DFT results

HfB2 in P6/mmm, #191, solute Ti atoms, Δμi ≤ 0 and vacancy E_f ≥ 0 as the only bounds on the rich limits, no limits from other compounds by PBEsol on r2SCAN geometries (remark: the same calculation in r2SCAN missed its lab check; may not be converged with the cell's size; this route is in doubt) => Hf-rich equilibrium activation enthalpy of diffusion via V_Hf, with its most stable site as the zero of energy 11.51 eV, equilibrium activation energy Q for diffusion via Hf vacancies in the B-rich limit, measured from its lowest-energy site 8.28 eV